DFT results

Formula; Space group; System; measured; Theory; Remark; Electron affinity (EA) [eV]
tetragonal ZnS; P4₂/mnm; (001) surface plane, 15.2 Å thick; ZnS (phase not stated): electron affinity = 3.9 eV (300 K); PBEsol; -; 3.67
orthorhombic Cd₂HgSTe₂; Imm2; (010) surface plane, 4.5 Å thick; -; SCAN; -; 3.78
rutile SnO₂; P4₂/mnm; (100) surface plane, 9.5 Å thick; SnO2 (P42/mnm): electron affinity = 4.3 eV; revPBE; -; 6.18
monoclinic In₃AlAs₄; Cm; (010) surface plane, 8.4 Å thick; -; HSE06@PBE; -; 3.65
rhombohedral Pb₄S₃Se; R3̄m; (101̄0) surface plane, 3.6 Å thick; -; r²SCAN; -; 3.63
rhombohedral TiSiC₂; R3m; (112̄0) surface plane, 6.3 Å thick; -; PBE; -; 3.19
rhombohedral In₃Al₂P₅; R3m; (112̄0) surface plane, 8.1 Å thick; -; PBE; -; 3.97
rocksalt BaO; -; (001) surface plane, 8.4 Å thick; BaO (Fm-3m): electron affinity = 0.57 eV; rev-vdW-DF2; -; 1.60
trigonal CdZnO₂; P3m1; (112̄0) surface plane, 5.2 Å thick; -; PBEsol; -; 4.79
Al₅InGa₂Se₈; -; atomically thin sheet; -; PBE; doubtful; 3.76
antifluorite Mg₂Ge; -; (111) surface plane, 3.7 Å thick; -; PW91; -; 2.96
low cristobalite (SiO₂); -; (001) surface plane, 5.3 Å thick; SiO2 (amorphous): electron affinity = 0.9 eV (298 K); WC; -; 4.36